Calculated properties

[GGA-PBEsol] o-Hf0.5Zr0.5O2 (Pca2₁, polar), biaxially strained (0%) (101) film, single Hf16Zr16O64 SQS, coherent polarization reversal, O-crossing path through Pbcm (cation planes traversed) (remark: not checked against measurements): ΔE_sw (switching barrier) = 157.8 meV per formula unit, spontaneous polarisation along c, taken as half the switched charge = 66.9 μC cm⁻²
[r²SCAN ΔSCF on r²SCAN+rVV10 geometries] (101)-oriented α-cristobalite SiO2 with a single-silanol surface concentration of 4.9 × 10¹⁴ cm⁻², C atom (in C8H17FeN2; bonded to 3 H and C; C-C 1.53 Å; one of 4 alike) of the adsorbed product of the step O-H* + Fe(iPr-amd)2 → O-Fe(iPr-amd)* + HiPr-amd (iPr-amd = N,N'-diisopropylacetamidinato), adsorption density 0.61 nm⁻² (remark: not checked against measurements; the product may have lower forms; less sure, as electrons probably drifted into a level that the hole pulls down): C 1s CLS relative to C coordinated to 4 H in an isolated CH4 molecule = -0.90 eV, final-state relaxation contribution to the C 1s chemical shift from carbon bonded to 4 hydrogen atoms in the free CH4 molecule = -1.50 eV
[r²SCAN] Ta-site Si at the (11-21) twin boundary in TaN (WC structure type), solute concentration at the boundary of 1 atom/0.66 nm² (remark: not checked against measurements; the host has moments that may be an artifact): Rice-Wang ΔW_sep per solute, most favorable free-surface site on either side of the fracture (< 0 embrittling) = -2.64 eV, ΔW_sep per unit area with the solute on its preferred fracture surface, at the most stable site = -0.64 J m⁻², free surface segregation energy E_seg (bulk TaN substitutional reference, solute in its lowest-energy site on either fracture surface, exothermic negative) = -5.50 eV
[PBEsol on HSE06 geometries] baddeleyite-type hafnium oxide, S–Ca defect pair (S_O–Ca_Hf), charge -1, spin 1/2, on the O site with 3 Hf at a mean 2.08 Å, about C1 symmetry, nucleus: O with 3 Hf at 2.08 to 2.15 Å, 2.57 Å from the atom with the most spin (remark: this charge is never the stable one): isotropic hyperfine interaction with the oxygen-17 nucleus = -5.79 MHz, ¹⁷O anisotropic HFCC A_aniso (A∥ = A_iso + 2A_aniso) = -5.93 MHz, local spin population from Voronoi analysis = 0.038 electrons
[r²SCAN on HSE06 geometries] anatase (titanium dioxide), Y–Al defect pair (Y_Ti–Al_Ti), charge -1, spin 1/2, about Cs symmetry, nucleus: Y with 6 O at 2.12 to 2.34 Å, part of the defect, 2.34 Å from the atom with the most spin (remark: this charge is never the stable one): local spin population from Voronoi analysis = -0.002 electrons
[ωB97M-V/SMD//B3LYP-D4 with 12 explicit outer waters] neutral complex [Cd(CH2N5)(OH)(H2O)4] in water, octahedral, singlet, ligand bound by 1 ring N; ligand, in any protonation state: 5-aminotetrazolate: sum of IAO charges on the outer-shell water molecules = -0.05 e
[r²SCAN+rVV10] a free-standing (100) film of 6 cation layers cut from polar orthorhombic (Pca21) HfO2, polar axis c, 1×2 cell, bare, doped with 2 Lu for Hf and 1 O vacancy per 51 Å² cell, dopants in the second cation layer (remark: not checked against measurements): Lu substitution energy, bixbyite-structure Lu2O3 consumed and monoclinic HfO2 produced = 0.470 eV per Lu, doping-induced shift of the dopant-side vacuum level relative to the far-side vacuum level = -0.41 eV
[HSE06 ΔSCF on r²SCAN geometries] amorphous InZnO_x (In/Zn = 1/1), In atom (with a share of the trapped electrons; neighbours O at 2.18, 2.21, 2.24 and 2.34 Å; nearest metal Zn at 2.72 Å; 3.32 Å from the defect) at interstitial H (charge -1; as a hydroxyl; nearest metals Zn at 2.5 Å, Zn at 2.6 Å, Zn at 2.7 Å, In at 2.9 Å and Zn at 3.2 Å) (remark: not checked against measurements; a learned potential made the glass; it may ionize in a larger cell; metals trap two of the electrons, and in HSE06 such forms are almost never as stable as charge +1; without the cell's charged background, about 0.2 eV higher per unit of positive charge): ΔBE(In 3d) relative to the In mean in the defect-free film = -0.62 eV